Calculated properties

- non-crystalline Al2O3 with 7.2 surface OH groups per square nanometer, Si3H8 adsorbed, slab cell with a surface area of 1.11 nm²: optB88-vdW//r2SCAN+rVV10 (remark: not checked against measurements; includes a surface proton's move; one patch of a glass that a learned potential made; the slab has a lower form) molecular adsorption energy, E(surface + molecule) − E(surface) − E(molecule) -0.96 eV
- methylated amorphous SiO2 with 2.8 × 10¹⁴ Si-CH3/cm² and 1.4 × 10¹⁴ OH/cm² (SiOCH model), tricarbonyl(trimethylenemethane)ruthenium adsorbed on a full inhibitor layer of HCOOH (bound by HCOOH + OH* → CHO2* + H2O; 1.4 per nm²), less one molecule per cell,, slab cell with a surface area of 1.45 nm²: rev-vdW-DF2//r2SCAN+rVV10 (remark: not checked against measurements; one patch of a glass that a learned potential made; the slab may have a lower form) molecular adsorption energy, E(surface + molecule) − E(surface) − E(molecule) -0.45 eV
- a-Si3N4 with an areal density of 4.3 per nm² for NH2 and 4.3 per nm² for NH, bis(ethylcyclopentadienyl)ruthenium adsorbed on a full inhibitor layer of pivalic acid (bound by tBuCOOH + NH2* → C5H9O2* + NH3; 3.4 per nm²), slab cell with a surface area of 1.16 nm²: r2SCAN+rVV10 (remark: not checked against measurements; one patch of a glass that a learned potential made; the slab has a lower form) molecular adsorption energy, E(surface + molecule) − E(surface) − E(molecule) -0.64 eV
- pristine Mo(110), Mo(C6H6)2 adsorbed on a full inhibitor layer of (dimethylamino)trimethylsilane (bound by SiMe3(NMe2) → SiC5H14N* + ½ H2; 2.0 per nm²), less one molecule per cell,, slab cell with a surface area of 1.54 nm²: rev-vdW-DF2//r2SCAN+rVV10 (remark: not checked against measurements; a structure isn't fully relaxed) molecular adsorption energy, E(surface + molecule) − E(surface) − E(molecule) -2.76 eV
- pristine Cu(111), pentakis(dimethylamido)tantalum adsorbed on a full inhibitor layer of acetylacetone (enol) (bound by Hacac → C5H7O2* + ½ H2; 2.7 per nm²), less one molecule per cell,, slab cell with a surface area of 1.48 nm²: optB88-vdW//r2SCAN+rVV10 (remark: not checked against measurements) molecular adsorption energy, E(surface + molecule) − E(surface) − E(molecule) -1.20 eV
- (2×1)-O/W(110) with 1/2 ML of O at 3-fold sites, aniline adsorbed, slab cell with a surface area of 1.13 nm²: r2SCAN+rVV10 (remark: not checked against measurements) molecular adsorption energy, E(surface + molecule) − E(surface) − E(molecule) -1.35 eV
- clean TiN(100), (2,4-dimethylpentadienyl)(ethylcyclopentadienyl)ruthenium adsorbed on a full inhibitor layer of 3-hexyne (bound by hexyne → C6H9* + ½ H2; 2.8 per nm²), less one molecule per cell,, slab cell with a surface area of 1.78 nm²: rev-vdW-DF2//r2SCAN+rVV10 (remark: not checked against measurements; its electronic state is in doubt) molecular adsorption energy, E(surface + molecule) − E(surface) − E(molecule) -0.81 eV
- pristine Ru(0001), (benzene)(1,3-cyclohexadiene)ruthenium adsorbed on a full inhibitor layer of bis(dimethylamino)dimethylsilane (bound by SiMe2(NMe2)2 → SiC6H17N2* + ½ H2; 1.9 per nm²), slab cell with a surface area of 1.57 nm²: r2SCAN+rVV10 (remark: not checked against measurements) molecular adsorption energy, E(surface + molecule) − E(surface) − E(molecule) -0.78 eV
- amorphous HfO2 with 6.7 OH per nm², HfCl4 adsorbed on a full inhibitor layer of ethanethiol (bound by EtSH + OH* → C2H5S* + H2O; 3.3 per nm²), less one molecule per cell,, 1.19 nm² cell: ωB97M-V//r2SCAN+rVV10 (remark: not checked against measurements; includes a rearrangement of the surface; one patch of a glass that a learned potential made) molecular adsorption energy, E(surface + molecule) − E(surface) − E(molecule) -2.34 eV